formula & symmetry & case & theory & remark & ΔE_sub [eV] \\
\hline
Mg2LaZn3 & P6/mmm & Cd substituting for Mg, 1 in 12 & GGA-PBEsol & - & -0.19 \\
Pt2CuAl2 & P4/mbm & Ir substituting for Pt, 1 in 12 & MACE-MPA-0 (machine-learned potential) & - & 0.35 \\
T′-La2CuO4 & No. 139 & Nb(La) defect, 1 out of 10 & vdW-DF3-opt2 & doubtful: it includes the strain energy of another functional's geometry & 0.71 \\
MgCu2SnSe4 & No. 31 & Zn(Cu) defect, 1 out of 8 & r²SCAN & - & -0.16 \\
hexagonal GaTe & - & Cu(Te) defect, 1 out of 16 & r2SCAN+D3(BJ) & - & 3.10 \\
Au5Sn & R32 & Na substituting for Au (next to 10 Au and 2 Sn), 1 in 20 & HSE06 & - & -0.57 \\
LaCuS2 & No. 14 & Se(S) defect (3-fold site), 1 out of 16 & r2SCAN+SOC & doubtful: it includes the strain energy of another functional's geometry & 0.29 \\
Nb4ZnSi & No. 124 & Al(Si) defect, 1 out of 4 & r²SCAN & - & 1.32 \\